Computed values

At the r²SCAN level, HfTiV4Mn6 (space group I4/mmm) (remark: doubtful) shows a magnetic moment of 0.47 μB/atom. According to r2SCAN-L, PdSe2F (space group C2221) has a calculated band gap of 0.00 eV. At the LDA+U+SOC level, LuOs2Si2 (space group I4/mmm) shows a density of states within about 0.4 eV of the Fermi level of 0.572 states/eV per atom. According to DSH, CsNaOsO$_{4}$ (space group I$\bar{4}$, no. 82) (-1.5% biaxial strain in the (100) plane) has a calculated band gap of 5.06 eV. At the r²SCAN level, AgNi$_{7}$ (space group P4/mmm, no. 123) (on the lattice of AgCu7) shows a calculated band gap of 0.00 eV. According to r²SCAN, PdAuO$_{2}$ (space group R$\bar{3}$m, no. 166) (on the lattice of PdGaO2) has a resistivity times mean free path, ρλ (in the basal plane) of 11.30 10⁻¹⁶ Ω m² and a resistivity times mean free path, ρλ (along c) of 4.482 10⁻¹⁶ Ω m². According to r2SCAN+rVV10, ditungsten carbide (space group R$\bar{3}$m, no. 166) has a density of states within about 0.2 eV of the Fermi level of 0.428 states/eV per atom and a mean Fermi velocity of 6.335 10⁵ m/s. According to LDA, ordered Mg$_{0.5}$Zn$_{0.5}$SnSe$_{1.5}$Te$_{0.5}$ (space group Cm, no. 8) (remark: doubtful: the gap is so narrow that the bands may be inverted) has an electron effective mass of 0.23 m_e.